PBE0-D3(BJ)/SMD//B3LYP-D4 with 12 explicit outer waters predicts that the aqueous half-reaction [CrF3(H2O)3] + e⁻ ⇌ [CrF3(H2O)2]⁻ + H2O (remark: the method's mean absolute error on like measurements is 0.19 V) has a standard reduction potential vs SHE of -0.77 V. HSE06-D3(BJ)//r²SCAN+rVV10 gives a neutral Sn atom on Si's site in clean Si(001) 2×1 surface, four-dimer cell (1.18 nm² cell) (remark: r2SCAN+rVV10 missed its lab check) a segregation energy from the ninth atomic layer to the top atomic layer (negative if favourable) of -0.91 eV, a segregation energy from the ninth atomic layer to the second atomic layer (negative if favourable) of -0.25 eV, a segregation energy from the ninth atomic layer to the third atomic layer (between the dimer rows) (negative if favourable) of -0.31 eV, a segregation energy from the ninth atomic layer to the third atomic layer (under a dimer row) (negative if favourable) of 0.03 eV, a segregation energy from the ninth atomic layer to the fourth atomic layer (between the dimer rows) (negative if favourable) of -0.23 eV and a segregation energy from the ninth atomic layer to the fourth atomic layer (under a dimer row) (negative if favourable) of 0.17 eV. r2SCAN meta-GGA gives an O atom (bonded to 1 In, 1 Ga and 1 Zn; 2.18 Å from the defect) at interstitial H (charge +1; as a hydroxyl; nearest metals Zn at 2.5 Å, Zn at 2.5 Å, Zn at 2.5 Å, In at 2.6 Å and Zn at 3.1 Å) in amorphous mixed oxide of indium, gallium and zinc in the atomic proportions 1:3:6 (remark: not checked against measurements; a learned potential made the glass; without the cell's charged background, about 0.2 eV higher per unit of positive charge; with the core hole its sign may differ) an initial-state O 1s binding-energy shift (relative to its element's mean in the defect-free film) of -0.23 eV and an initial-state O 1s binding-energy shift (relative to the same atom without the defect) of 0.22 eV. r²SCAN + a Boltzmann size-effect model predicts that CuAu3 (Pm-3m) ((110) top surface, current along [001], single crystal with fully diffuse surfaces) (remark: not checked against measurements; its bulk resistivity comes from a calculation that missed its lab check) has a thin-film resistivity at 295 K (5 nm thick) of 14.6 μΩ cm, a thin-film resistivity at 295 K (10 nm thick) of 10.1 μΩ cm and a thin-film resistivity at 295 K (20 nm thick) of 7.53 μΩ cm. r²SCAN+rVV10 with spin–orbit coupling gives an adatom of Sb on free-standing monolayer phosphorene (remark: such values missed their lab check) a transition level above valence band (+1/0) of 0.36 eV, a transition level below conduction band (+1/0) of 0.67 eV, a transition level relative to the vacuum level (+1/0) of -4.83 eV, a transition level above valence band (0/-1) of 1.14 eV, a transition level below conduction band (0/-1) of -0.10 eV and a transition level relative to the vacuum level (0/-1) of -4.06 eV. ωB97M-V/SMD//B3LYP-D4 gives aqueous Ge(OH)F2-OGe(OH)3 (before any attack on the bond shown by the dash) a Ge-O Wiberg bond order (bond to the leaving group) of 0.81, an intrinsic atomic orbital charge on the central Ge of 1.93 e, an intrinsic atomic orbital charge on the leaving O of -0.93 e, a HOMO energy of -11.834 eV and a LUMO energy (may be a diffuse state) of 0.114 eV. r²SCAN+rVV10 gives atomic F adsorbed on GaN(10-10), with one F on each top Ga and one H on each top N (coverage 1.01 per nm²) (remark: the program warned about an electronic state; a self-trapped state could be lower; the gap nearly closes, so it's sensitive to the cell and method) a shortest bond from adsorbate F to surface Ga of 1.79 Å and a shortest hydrogen bond (N-H···F, from the surface's H to the acceptor) of 1.96 Å. HSE06+rVV10 on r²SCAN+rVV10 geometries gives one bismuth atom on an unsupported 1T-phase PtS2 monolayer with one sulfur vacancy on the upper side (where it lands from above, in a periodic sheet of 47 atoms) a highest filled level relative to the vacuum (on the atom's side) of -6.13 eV and a lowest empty level relative to the vacuum (on the atom's side) of -5.54 eV. rev-vdW-DF2 predicts that the reaction CH2NC* → CH2* + CN* on Mo(110) (remark: not checked against measurements) has a reaction energy (each species adsorbed separately) of -1.16 eV. HSE06 hybrid DFT predicts that MnP-type PtGe (Pnma) (r2SCAN structure, axes b < a < c) has a product ρλ of resistivity and mean free path (constant mean free path, along a) of 17.9 ×10⁻¹⁶ Ω m², a product ρλ of resistivity and mean free path (constant mean free path, along b) of 16.1 ×10⁻¹⁶ Ω m², a product ρλ of resistivity and mean free path (constant mean free path, along c) of 20.9 ×10⁻¹⁶ Ω m² and a product ρλ of resistivity and mean free path (constant mean free path, from the conductivity's mean over directions) of 18.1 ×10⁻¹⁶ Ω m². r2SCAN meta-GGA predicts that Si on As's site at the As core of the Frank partial of vacancy type in GaAs (F-43m) (Burgers vector 1/3⟨111⟩, line along ⟨110⟩, fault plane (111), lowest core structure found, one defect per 16.0 Å of line) (remark: this method missed its lab check in Si; includes the potential of a charged line, which depends on the cell) has a binding energy to the dislocation (positive if they attract, Fermi level 0.09 eV above the valence band) of 0.88 eV and a binding energy to the dislocation (positive if they attract, Fermi level 0.85 eV above the valence band) of 0.55 eV. r²SCAN+rVV10//rev-vdW-DF2 predicts that the CH3NC(CH3)NCH* + O* → CH3NC(CH3)NC* + OH* step on the (111) surface of Ir (remark: not checked against measurements) has a reaction energy (each species adsorbed separately) of 0.16 eV. PBEsol ΔSCF on r²SCAN+rVV10 geometries gives a Cl atom (bonded to Al of the surface) of reacted SiHCl3 (split into Cl2HSi (on Al and O) and Cl (on Al)) on clean α-Al2O3(0001) (coverage 0.73 per nm²) (remark: its lab check passed, but had no case like this; other products may be lower) a core-level Cl 2p3/2 binding energy (from the vacuum level of the adsorbate-free surface, calibrated to one measured line) of 203.58 eV. LAK on r²SCAN geometries gives an O atom (neighbours Zn at 1.94 Å (which has 4 O), Zn at 1.97 Å (4 O), In at 2.29 Å (5 O), In at 2.47 Å (6 O); 1.57 Å from the defect) at an O vacancy holding one H (charge -1; as H on metal; the missing O was bonded to 2 In and 2 Zn; nearest metals Zn at 1.8 Å, In at 2.0 Å, In at 2.3 Å, Zn at 2.4 Å and Zn at 3.3 Å) in amorphous In-Zn oxide (In:Zn = 1:3) (remark: such values missed their lab check; a learned potential made the glass; it may ionize in a larger cell; metals trap two of the electrons, and in HSE06 such forms are almost never as stable as charge +1) a quadrupole coupling C_Q of ¹⁷O of 1.65 MHz and a field-gradient asymmetry η of 0.74. ωB97M-V//ωB97X-D3(BJ) predicts that electron-impact dissociative attachment of GeH(OH)2 gas forming Ge(OH)2 and H⁻ (remark: not checked against measurements) has a thermochemical threshold energy at 0 K of 0.24 eV. r²SCAN with HSE06 band edges gives an O dopant on a C site in B4C (Cm) (on the 2a site with 4 B neighbours at a mean 1.56 Å, in the growth that favours it most, with chemical potentials relative to the elements of -4.32 eV for O and 0 eV for C) (remark: not checked against measurements) a formation energy with Fermi level at valence band top (charge +2) of 1.66 eV, a formation energy with Fermi level at valence band top (charge +1) of 2.62 eV, a formation energy with Fermi level at valence band top (charge 0) of 2.77 eV, a formation energy with Fermi level at valence band top (charge -2) of 10.58 eV and a formation energy with Fermi level in mid gap of 2.77 eV. transition-state theory on HSE06-D3(BJ)//r²SCAN+rVV10 with a CCSD(T) cluster correction predicts that the etch step (*O)3SiF + PF3(g) → (*O)2SiF2 + *OPF2 (PF3 breaking the Si-O back bond) on amorphous SiO2 with 4.1 OH per nm² (at the Si that starts bonded to F at 1.58, O at 1.60, O at 1.61 and O at 1.63 Å, whose 1.63 Å bond breaks, 1.45 nm² cell) (remark: r2SCAN+rVV10 missed its lab check on barriers; one patch of a glass that a learned potential made; one site of one small amorphous model; the reference surface relaxed to a lower form; the surface is metastable, as it has a lower form) has a log10 of the rate of crossing the barrier in s⁻¹ (from the gas at 1 Torr, per free site, 25 °C) of -32.2, a log10 of the rate of crossing the barrier in s⁻¹ (from the gas at 1 Torr, per free site, 250 °C) of -18.1, a log10 of the rate of crossing the barrier in s⁻¹ (from the gas at 1 Torr, per free site, 600 °C) of -10.5, a log10 of the rate constant of crossing the barrier in s⁻¹ (from the adsorbed state, 25 °C) of -27.9, a log10 of the rate constant of crossing the barrier in s⁻¹ (from the adsorbed state, 250 °C) of -11.3 and a log10 of the rate constant of crossing the barrier in s⁻¹ (from the adsorbed state, 600 °C) of -2.4. transition-state theory on r²SCAN+rVV10 predicts that methoxo(methyl)bis(methylcyclopentadienyl)hafnium adsorbed on a full inhibitor layer of acetic acid (bound by AcOH → C2H3O2* + ½ H2; 7.6 per nm²) on bare Ru(0001) (1.57 nm² cell) (remark: not checked against measurements; with estimated vibrations) has a log10 of the rate constant of molecular desorption in s⁻¹ (150 °C) of 12.8. rev-vdW-DF2 predicts that atomic iodine adsorbed as a layer on Ni(111) (0.85 nm² cell) has a work function (4.7 per nm²) of 4.55 eV, a mean Bader charge per adsorbate (4.7 per nm²) of -0.18 e, a work function (5.9 per nm²) of 4.63 eV, a mean Bader charge per adsorbate (5.9 per nm²) of -0.18 e, a work function (7.1 per nm²) of 4.64 eV and a mean Bader charge per adsorbate (7.1 per nm²) of -0.17 e. harmonic transition-state theory on optB88-vdW//rev-vdW-DF2 predicts that the reaction AlH2I* → AlHI* + H* on Al-terminated γ-TiAl(110) (remark: the same calculation in rev-vdW-DF2 missed its lab check on barriers) has a log10 of the backward rate constant in s⁻¹ (300 °C, per site at unit coverages) of 9.1 and a log10 of the reaction probability per collision from the gas (300 °C) of 0.0. binary-encounter-Bethe (BEB) theory on Hartree-Fock orbitals with an ωB97M-V threshold predicts that gaseous TaCl2Br (name: bromodichlorotantalum) (remark: not checked against measurements; Hartree-Fock's electronic state may differ from DFT's; a ground state's spin is unsure) has a total electron-impact ionization cross section at 50 eV of 13.7 Å², a total electron-impact ionization cross section at 70 eV of 14.2 Å², a total electron-impact ionization cross section at 100 eV of 13.6 Å², a total electron-impact ionization cross section at 200 eV of 10.4 Å², a total electron-impact ionization cross section at 500 eV of 5.99 Å² and a total electron-impact ionization cross section at 1000 eV of 3.60 Å². rev-vdW-DF2 predicts that CHCO(a) → CHC(a) + O(a) on the Cu(111) facet has a C-O distance in the transition state (breaking bond) of 1.82 Å, a magnitude of the transition state's imaginary frequency (rigid slab) of 488 cm-1, a net Bader charge on the adsorbate in the transition state of -1.26 e and a zero-point correction to the forward barrier of -0.08 eV. HSE06 hybrid DFT predicts that a Fe dopant on a Si site in 4H-SiC (P63mc) (4H polytype, charge -1, spin 5/2, on the hexagonal site of Si, about C3v symmetry, nucleus: Si with 4 C at 1.85 to 1.90 Å, 3.08 Å from the atom with the most spin, mean of 3 alike) (remark: the isotropic part lacks core polarization) has a principal ²⁹Si hyperfine value (smallest in size) of -2.02 MHz, a principal ²⁹Si hyperfine value (middle in size) of -2.51 MHz and a principal ²⁹Si hyperfine value (largest in size) of -4.14 MHz. optB88-vdW//rev-vdW-DF2 predicts that the reaction 4 PtSi(s) + PtF6(g) → 5/2 Pt2Si(s) + 3/2 SiF4(g) (remark: this method missed its lab check, putting depositions too far uphill) has an electronic reaction energy of -16.14 eV, a reaction free energy with each gas at 1 bar (200 °C) of -16.28 eV, a reaction free energy with each gas at 1 bar (300 °C) of -16.31 eV and a reaction free energy with each gas at 1 bar (400 °C) of -16.35 eV.